Simulation summary

With r2SCAN-L, we obtain for the V(O)× defect (site 1 of 4) in LiNiSO₄F (space group P1̄) (periodic cell with 32 atoms) a calculated E_LUMO − E_HOMO of 1.756 eV.

Calculations on the In(Sb)× defect in In₄P₃Sb (space group Pmm2) (periodic cell with 32 atoms) with GGA-PBEsol yield a calculated E_LUMO − E_HOMO of 0.000 eV.